Computed values

Task: estimate the hybrid DFT (HSE06) result for Mg2GePbP4 (space group I-4).
Answer: calculated E$_{gap}$ 1.61 eV